First-principles data

At the hybrid DFT (HSE06) level, BeCd2Mg3S3Te3 (#8) (remark: doubtful: it includes the strain energy of another functional's geometry) shows a ΔE_mix vs. Cm Cd5BeS3Te3 and Cm Mg5BeS3Te3 of 25.96 meV/atom.